With rev-vdW-DF2, we obtain for the reaction Ru(acac)2(CO)2* → Ru(CH3C(O)CHC(CH2)O)(acac)(CO)2* + H* on Ru(10-15) precovered with 5.9 NH per nm² (1.69 nm² cell, acac: acetylacetonate) (remark: this method missed its lab check on clean surfaces' barriers; the search may have missed a lower arrangement of the layer; it binds differently on the clean surface) a ΔE_TS relative to the clean surface (gas-phase reference for both) of 1.63 eV.